Nb transport along the (10-12)/[1-210] symmetric tilt grain boundary in hexagonal close-packed Ru by RPBE (remark: the same calculation in r2SCAN missed its lab check) → Ea along [1-210], with any defect formation energy included 3.64 eV, Ea along [10-1-1], with any defect formation energy included 4.20 eV, minimum activation energy over directions, referenced to bulk diffusion -1.08 eV, activation enthalpy of s·δ·Dgb relative to volume diffusion, lowest-energy direction -1.61 eV
diffusion of Co within the plane of the Σ3 (111)/[1-10] symmetric tilt GB of FCC Cu by DFT (r2SCAN) (remark: this method missed its lab check) → Ea along [1-10], with any defect formation energy included 1.99 eV, Ea along [11-2], with any defect formation energy included 1.99 eV, minimum activation energy over directions, referenced to bulk diffusion 0.01 eV, activation enthalpy of s·δ·Dgb relative to volume diffusion, lowest-energy direction 0.01 eV
interface diffusion of P along the Rh(111)‖3C-SiC(111) coincidence interface (Si-terminated 3C-SiC), 4:3 surface unit cells, twist angle 30°, in-plane strain in SiC of 0.7% and 0.7% by RPBE (remark: the same calculation in r2SCAN missed its lab check; an idealized interface) → Ea along [-101], with any defect formation energy included 1.76 eV, Ea along [1-21], with any defect formation energy included 1.76 eV, minimum activation energy over directions, referenced to bulk diffusion -0.14 eV, activation enthalpy of s·δ·Dgb relative to volume diffusion, lowest-energy direction -0.77 eV
Cu diffusion along the fcc-Ir (001) Σ5 twist grain boundary by DFT (PBEsol) (remark: the same calculation in r2SCAN missed its lab check) → Ea along [310], with any defect formation energy included 2.52 eV, Ea along [-130], with any defect formation energy included 2.54 eV, minimum activation energy over directions, referenced to bulk diffusion -1.84 eV, activation enthalpy of s·δ·Dgb relative to volume diffusion, lowest-energy direction -2.13 eV